At the MS-PBEl level, the (100) surface of MoP2 (Cmc21) (9.4 Å film) (remark: doubtful: it includes the strain energy of another functional's geometry) shows a surface energy per unit area of 2.34 J/m^2.

According to r²SCAN, Ni substituting for Cu in CsCu4S3 (P4/mmm) (1 in 16) has a substitutional energy of 0.02 eV.